Calculated properties

crystal; symmetry; system; functional; remark; cleaving energy [J/m2]
BiTeI; No. 156; two-dimensional crystal, number of layers: 2; revPBE+D3(BJ); -; 0.5
MoReS2Se2; No. 11; two-dimensional crystal, number of layers: 2; PBE+D3(BJ); -; 0.6
PbSnO2; No. 99; two-dimensional crystal, 1 monolayer; DFT (LDA); -; 0.5
Ga2TeSe; No. 160; two-dimensional crystal, number of layers: 4; PET-MAD-S 1.6+D3(BJ) (machine-learned potential); -; 0.3
WSSe; No. 8; two-dimensional crystal, 1 monolayer; MACE-MPA-0+D3(BJ) (machine-learned potential); -; 0.5
InGaS2; R3m; sheet, 3 layers; PBE+D3(BJ); -; 0.3
TiGePTe2; No. 160; two-dimensional crystal, number of layers: 3; r2SCAN+D3(BJ)-ATM; -; 0.4
1T-PtSe2; P-3m1; sheet, 1 layer; PBE+D3(BJ); -; 0.7
rucklidgeite (PbBi2Te4); -; two-dimensional crystal, number of layers: 2; DFT (LDA); -; 0.3
ZnWO4; No. 15; two-dimensional crystal, number of layers: 2; r2SCAN+rVV10; -; 0.4
TiSnSe4; No. 12; two-dimensional crystal, 1 monolayer; rev-vdW-DF2; doubtful; 0.3
As2Te3; No. 12; two-dimensional crystal, number of layers: 3; PBE+D3(BJ); -; 0.6
BN; No. 42; two-dimensional crystal, 1 monolayer; rev-vdW-DF2; -; 0.3
InGaSe2; R3m; sheet, 1 layer; DFT (LDA); -; 0.2
WMoS4; No. 6; two-dimensional crystal, number of layers: 2; PET-OMAD-S+D3(BJ) (machine-learned potential); -; 0.9
TaMoS4; Cm; sheet, 2 layers; PBE+D3(BJ); -; 0.6